First-principles data

Formula & System & Method & Remark & Initial-state chemical shift of the Ga 1s binding energy from its mean in the defect-free film [eV] & Initial-state Ga 1s core-level binding energy shift relative to the same atom in the defect-free structure [eV] \\
\hline
amorphous indium-gallium oxide (1:5 In:Ga) & Ga atom (bonded to 4 O; 3.84 Å from the defect) at an O vacancy holding one H (charge +1; as H on metal; the missing O was bonded to 1 In and 2 Ga; nearest metals Ga at 1.8 Å, In at 2.3 Å, Ga at 3.0 Å, Ga at 3.6 Å and Ga at 3.7 Å) & r2SCAN & not checked against measurements; a learned potential made the glass; includes a lasting rearrangement of the glass; without the cell's charged background, about 0.2 eV higher per unit of positive charge; with the core hole its sign may differ & 0.15 & 0.05 \\